crystal & case & theory & remark & result \\
\hline
Sb in place of one Co atom in the top plane of the ferromagnetic Co(0001) surface & - & rev-vdW-DF2 & this method missed its lab check on pure metals & substitution energy of Sb for Co (Sb referenced to gas-phase SbH3 minus 3/2 H2, Co to ferromagnetic bulk Co) -2.89 eV; seg. energy (ref. like site at depth 4.0 Å, negative favors this site) -2.25 eV \\
As-doped Rh(100) (one substitutional As in the topmost layer) & - & RPBE on rescaled rev-vdW-DF2 geometries & the same calculation in rev-vdW-DF2 missed its lab check on pure metals & substitutional incorporation energy (As source: gaseous AsH3 minus 3/2 H2, Rh sink: crystalline Rh) -1.88 eV; seg. energy (ref. like site at depth 3.7 Å, negative favors this site) -1.51 eV \\
Hf substituting for one Co atom at a depth of 4.3 Å in Co/Si-terminated CoSi(100) & - & rev-vdW-DF2 & this method missed its lab check on pure metals; the clean slab may be magnetic & reaction energy for substituting Hf for Co, consuming solid Hf and forming ferromagnetic solid Co 2.60 eV \\
single Br_Al defect 4.7 Å beneath the Al-terminated (001) surface of θ-CuAl2 & - & r²SCAN+rVV10 on rescaled rev-vdW-DF2 geometries & the same calculation in rev-vdW-DF2 missed its lab check on pure metals & ΔE for host + HBr(g) → host with Br replacing one Al + ½ H2(g) + Al(s) 2.43 eV \\
Al/Rh-terminated (110) face of RhAl with one platinum atom substituted at a top-layer aluminum site & - & r²SCAN+rVV10 on rescaled rev-vdW-DF2 geometries & the same calculation in rev-vdW-DF2 missed its lab check on pure metals & Pt_Al defect formation energy with chemical potentials from solid Pt and solid Al 2.08 eV; seg. energy (ref. like site at depth 4.3 Å, negative favors this site) -0.94 eV \\
Br in place of one Rh atom 3.3 Å below the Si-terminated MnP-type RhSi(011) surface & axes b < a < c & BEEF-vdW on rescaled rev-vdW-DF2 geometries & the same calculation in rev-vdW-DF2 missed its lab check on pure metals; a whole plane shifted sideways, so it may depend on the slab's size; metastable, as a structure with a displaced host atom lies lower & ΔE for host + HBr(g) → host with Br replacing one Rh + ½ H2(g) + Rh(s) 5.01 eV \\
Ir on W's site in amorphous W64B20N16 & mean over sites & r²SCAN & not checked against measurements; a learned potential made the glass & substitutional formation energy referenced to bulk Ir and bulk W -0.12 eV \\
single B-for-Al substitution in the terminating Al plane of Al3Ti(110) & - & rev-vdW-DF2 & this method missed its lab check on pure metals & substitutional incorporation energy (B source: gaseous BH3 minus 3/2 H2, Al sink: crystalline Al) 0.33 eV; seg. energy (ref. like site at depth 5.4 Å, negative favors this site) -0.54 eV \\